DD-PBE0 on HSE06 geometries gives rhodium in an interstitial position (Rh$_{\mathrm{i}}$) in diamond cubic elemental silicon (charge 0, spin 1/2, about C2v symmetry, nucleus: Si with 4 Si at 2.34 to 2.39 Å and 1 Rh at 2.50 Å, 2.5 Å from the atom with the most spin, mean of 2 alike) (remark: sensitive to the k-mesh) a ∫(ρ↑ − ρ↓) dV over the atom's Voronoi cell of 0.050 electrons.
r²SCAN on HSE06 geometries gives a vacant silicon site paired with hydrogen in an interstitial position (Vac$_{\mathrm{Si}}$–H$_{\mathrm{i}}$) in 4H-carborundum (4H polytype, charge 0, spin 3/2, on the hexagonal site of Si, about C3v symmetry, nucleus: C with 4 Si at 1.88 to 1.89 Å, 2.91 Å from the atom with the most spin, mean of 3 alike) (remark: a state with opposed spins is lower; not HSE06's ground state) a ∫(ρ↑ − ρ↓) dV over the atom's Voronoi cell of 0.045 electrons.